Calculated properties

1. cubic IrAl in Pm-3m, #221, interstitial nitrogen atom, lowest-energy site, N referenced to gas-phase N2: PBEsol on rescaled r2SCAN geometries (remark: not checked against measurements; the real crystal is probably full of vacancies, unlike this ideal one) heat of solution without zero-point correction 2.94 eV, solution energy including r2SCAN zero-point energy 2.97 eV
2. SiGe in F-43m, recoiling Ge atom, bonded to 4 Si, 144-atom cell at 0 K, kicked along [1 0.08 0.09], 55° from pointing at a bonded neighbour, on a line that passes 1.4 Å from the Si atom 4.4 Å ahead: r2SCAN molecular dynamics peak kinetic energy of any non-PKA atom (6.91 eV recoil) 0.8 eV, peak kinetic energy of any non-PKA atom (8.29 eV recoil) 0.9 eV, peak kinetic energy of any non-PKA atom (9.95 eV recoil) 0.6 eV, peak kinetic energy of any non-PKA atom (11.9 eV recoil) 1.1 eV, peak kinetic energy of any non-PKA atom (14.3 eV recoil) 1.5 eV, peak kinetic energy of any non-PKA atom (17.2 eV recoil) 2.5 eV
3. free pair of neutral titanium and rhenium atoms, lowest-lying state found, classical elastic scattering, repulsive part of the interaction, vs. relative kinetic energy: scalar-relativistic CCSD(T) (remark: not checked against measurements; a point of its curve is missing; less sure, as one determinant describes the pair poorly) cross section for momentum transfer at an energy of 100 eV 3.89 Å², cross section for momentum transfer at an energy of 300 eV 2.58 Å², cross section for momentum transfer at an energy of 1000 eV 1.50 Å², cross section for momentum transfer at an energy of 3000 eV 0.805 Å²
4. the gas-phase reaction In(OtBu)3 + H2S → In(OtBu)2(SH) + tBuOH: r2SCAN-D4//PBE0-D3(BJ) (remark: not checked against measurements) ΔrH(298 K) -50.9 kJ mol⁻¹
5. RuCl₄* + Si(CH₃)₃* → RuCl₃* + SiCl(CH₃)₃* on Ru(0001): harmonic transition-state theory on optB88-vdW//rev-vdW-DF2 (remark: the same calculation in rev-vdW-DF2 missed its lab check on barriers; close to its periodic image, so may depend on the cell's size; the barrier may be too low, as DFT didn't follow the whole path; only an estimate, as no saddle converged) log₁₀(k1/s⁻¹), forward step, per site with θ = 1 for each adsorbed reactant, T = 200 °C -8.7, log₁₀(k1/s⁻¹), forward step, per site with θ = 1 for each adsorbed reactant, T = 300 °C -4.4, log₁₀(k1/s⁻¹), forward step, per site with θ = 1 for each adsorbed reactant, T = 400 °C -1.3, log10 of the reverse reaction rate per site in s⁻¹ at unit coverages and 300 °C 1.6
6. +2 charge state of the peroxide created when holes self-trap in amorphous Ga2O3, on atoms within a few Å of an O site at the top of the valence band, originally bonded to Ga at 1.78 Å, Ga at 1.78 Å, Fermi level at the conduction band minimum, against the perfect film: HISS (remark: a learned potential made the glass; not checked against measurements, and a related check on crystals missed; one site in one model) formation energy at charge +2 6.21 eV
7. surface dissociation step CH3N(CH3)CH2CHN(CH2)CH3* + * → CH3N(CH3)CH2CN(CH2)CH3* + H* on Al/Co-terminated CoAl(110): r2SCAN+rVV10//rev-vdW-DF2 (remark: not checked against measurements; the slab's lower magnetic state isn't used) ΔE_rxn (species adsorbed separately) -0.52 eV
8. a-In–Ga–Zn–O with cation ratio In:Ga:Zn = 3:1:2, In atom (bonded to 5 O at 2.05 to 2.31 Å), undefected host, quenched structure no. 1: LAK on r2SCAN geometries (remark: such values missed their lab check, which had only other elements; a learned potential made the glass) C_Q(¹¹⁵In) -205 MHz
9. the reaction C2H5* → C2H4* + H* on Al-terminated θ-CuAl2(001) precovered with 4.1 C2H5 per nm², 1.46 nm² cell: harmonic transition-state theory on rev-vdW-DF2 (remark: this method missed its lab check on clean surfaces' barriers; the surface itself rearranges) 200 °C forward rate constant, log10(k/s⁻¹) -0.2, 300 °C forward rate constant, log10(k/s⁻¹) 2.1, 400 °C forward rate constant, log10(k/s⁻¹) 3.8, log10 of the reverse reaction rate per site in s⁻¹ at unit coverages and 300 °C 3.2
10. GaN(0001), with OH on three in four of the top Ga atoms and H2O on the rest, band of the wag of OH2 bonded to Ga (mixed with the bend of OH bonded to Ga; the lower in wavenumber of 2 such; one mode per cell), 1.0 nm² cell: PBEsol (remark: not checked against measurements; the slab has an unscreened polarization field; rough, from few k-points) infrared band strength per cell, summed over the two in-plane axes 160 km/mol
11. monoclinic HfO2 in P21/c, F on O's site next to a vacancy of O, charge -2, spin 1/2, on the O site with 4 Hf at a mean 2.20 Å and the O site with 3 Hf at a mean 2.08 Å, about C1 symmetry, nucleus: Hf with 6 O at 2.06 to 2.27 Å, 3.3 Å from the atom with the most spin: r2SCAN on HSE06 geometries (remark: hardly checked against measurements for such a metal; the orbital term is left out, and may be large; the isotropic part lacks core polarization) isotropic hyperfine coupling constant of ¹⁷⁷Hf -25.4 MHz, dipolar ¹⁷⁷Hf hyperfine coupling constant T (A∥ = a_iso + 2T) -2.65 MHz
12. the gas-phase ion-pair formation e⁻ + Mg(allyl) → Mg⁺ + allyl⁻ + e⁻: r2SCAN-D4//ωB97X-D3(BJ) (remark: not checked against measurements) thermodynamic threshold (T = 0 K) 7.81 eV
13. an O vacancy in amorphous InGaZnO4 of low density (5.24 g/cm³), 168-atom sample no. 4: HISS + transition-state theory with r2SCAN prefactors (remark: a learned potential made the glass; not checked against measurements) lg(D / cm² s⁻¹) at 100 °C, Fermi level at EC, with trapping at charge 0 -28.9, lg(D / cm² s⁻¹) at 200 °C, Fermi level at EC, with trapping at charge 0 -22.9, lg(D / cm² s⁻¹) at 300 °C, Fermi level at EC, with trapping at charge 0 -19.2, lg(D / cm² s⁻¹) at 400 °C, Fermi level at EC, with trapping at charge 0 -16.7
14. Ni-doped Pd(111) (one substitutional dopant, site 2.3 Å below the surface): r2SCAN+rVV10 on rescaled rev-vdW-DF2 geometries (remark: the same calculation in rev-vdW-DF2 missed its lab check on pure metals; magnetic, but relaxed without spin; reference state: magnetic, but relaxed without spin) E_segr from a like site at 4.5 Å depth to this site (negative if exothermic) -0.03 eV
15. Ca-doped, O-deficient tetragonal HfO2 (P42/nmc) with Ca on 3.12% of cation sites and compensating vacancies on 1.56% of O sites, Hf31CaO63 SQS supercell, one configuration, matched to the polar phase's (111) plane at +1% biaxial strain, own lowest-energy orientation: r2SCAN (remark: the same calculation in r2SCAN+rVV10 missed its lab check; the tetragonal cell is distorted, and is tetragonal only on average) mean static relative permittivity at constant strain 27.6, static permittivity normal to the film at fixed strain, with its fourfold axis at about 55° to the film's normal 26.3, lowest principal low-frequency permittivity at constant strain, electronic plus ionic 20.6, intermediate principal static dielectric constant (strain-clamped) 29.3, largest eigenvalue of the static dielectric tensor at fixed strain 32.9
16. short-circuited Mo(111)/wurtzite AlN(0001)/Mo(111) capacitor, single-domain film of 8 cation layers, sharp interfaces, bcc Mo electrodes strained to the film lattice: RPBE on r2SCAN+rVV10 geometries (remark: not checked against measurements; an electrode reconstructed) normal component of the electric field within the film (negative if directed against the polarisation) -0.1 MV/cm